First-principles data

Calculations on chalcostibite-type copper antimony diselenide (+2.4% biaxial strain in the (010) plane) with DFT-PBE yield a computed lowest direct bandgap of 0.606 eV.